{"formula": "Ru2CoAl3 intermetallic", "sg": "P-3m1", "case": "(11-20) face, 10.4 Å thick layer", "xc": "HSE06", "remark": "doubtful", "workfunction [eV]": 4.71}
{"formula": "MnCo2Al3 intermetallic", "sg": "P4/mmm", "case": "(1 1 0) face, 8.0 Å thick layer", "xc": "LDA", "workfunction [eV]": 4.79}
{"formula": "AlGeTe3", "case": "2D sheet", "xc": "PBEsol", "workfunction [eV]": 5.05}
{"formula": "zirconium zinc carbide Zr2ZnC", "sg": "Cmcm", "case": "(0 0 1) face, 4.5 Å thick layer", "xc": "r2SCAN", "workfunction [eV]": 3.35}